amorphous InGaZnO₄ quenched at 270 K/ps, In atom (bonded to 5 O; 3.60 Å from the defect) at an O vacancy (charge +2; the missing O was bonded to 1 In, 1 Ga and 2 Zn; nearest metals In at 2.4 Å, Zn at 2.4 Å, Ga at 2.6 Å, Zn at 3.0 Å and Zn at 3.2 Å) by HSE06 on r2SCAN geometries (remark: such values missed their lab check, which had only other elements; a learned potential made the glass; the sign means little, as η is near 1) => indium-115 quadrupolar coupling C_Q 218 MHz